Ge₂Bi₂S₂Te₃ in R3m, No. 160 was studied in rVV10, where its bulk modulus B0 equals 34 GPa.
Within PET-OMAD-S (machine-learned potential), ordered Cd₀.₅Zn₀.₅In₂O₄ in F-43m, No. 216 is found to have a bulk modulus B0 of 143 GPa.
ScZr3C in Pm-3m was studied in r²SCAN, where its bulk modulus B0 equals 120 GPa.
Within PBEsol, ordered Cd₀.₄Hg₀.₄Zn₀.₂Se in Cm, No. 8 is found to have a bulk modulus B0 of 54 GPa.
Within HSE06, GaZnSrGe₂ in I-4m2, No. 119 is found to have a bulk modulus B0 of 55 GPa.
ordered CdSe₀.₅S₀.₂₅Te₀.₂₅ in Cmmm, No. 65 was studied in PBEsol, where its bulk modulus B0 equals 68 GPa.
Within PET-OMat-S+D3(BJ) (machine-learned potential), Rb2CdCl2Br2 in I4/mmm is found to have a bulk modulus B0 of 20 GPa.
Within SevenNet-l3i5 (machine-learned potential), IrRuSrSe₆ in P312, No. 149 is found to have a bulk modulus B0 of 60 GPa.
Al₂Ru in I4/mmm, No. 139 was studied in PET-OMAD-S (machine-learned potential), where its bulk modulus B0 equals 166 GPa.
Within HSE06, HfV2C2 in R-3m is found to have a bulk modulus B0 of 241 GPa.
Within PBEsol, Sr₂SiO₄ in I4/mmm, No. 139 is found to have a bulk modulus B0 of 139 GPa.
CuPdLa₂Ge₂ in P-6m2, No. 187 was studied in SevenNet-0 (machine-learned potential), where its bulk modulus B0 equals 75 GPa.
Within PET-OMat-S (machine-learned potential), Zn₂AuBaSi in I4mm, No. 107 is found to have a bulk modulus B0 of 58 GPa.
Al₄Pd₅Zn in P4/mmm, No. 123 was studied in PET-OMat-S (machine-learned potential), where its bulk modulus B0 equals 145 GPa.
Within PBEsol, Pb₃Mg₂S₃Se₂ in R-3m, No. 166 is found to have a bulk modulus B0 of 62 GPa.
Within PET-OMat-S (machine-learned potential), In₆P₂AsSb₃ in P3m1, No. 156 is found to have a bulk modulus B0 of 42 GPa.
TiFeMo in Imma was studied in PET-OMat-S (machine-learned potential), where its bulk modulus B0 equals 182 GPa.
Mg2AgZn3 in R-3m was studied in PBEsol, where its bulk modulus B0 equals 81 GPa.
SnOsBe in I4mm, No. 107 was studied in MACE-MPA-0 (machine-learned potential), where its bulk modulus B0 equals 221 GPa.
Within PET-OMat-S (machine-learned potential), AlInS2Se in Cc is found to have a bulk modulus B0 of 25 GPa.
Mg4ZnCd3Ga4 in P-43m was studied in PET-OMAD-S (machine-learned potential), where its bulk modulus B0 equals 48 GPa.
ZnPdAgMg in F-43m, No. 216 was studied in MACE-MPA-0 (machine-learned potential), where its bulk modulus B0 equals 86 GPa.
K2AgCuTe2 in P-6m2 was studied in PET-MAD-S 1.6+D3(BJ) (machine-learned potential), where its bulk modulus B0 equals 30 GPa.
ordered In₀.₅Ga₀.₅S in Pmn2₁, No. 31 was studied in PET-OMAD-S (machine-learned potential), where its bulk modulus B0 equals 31 GPa.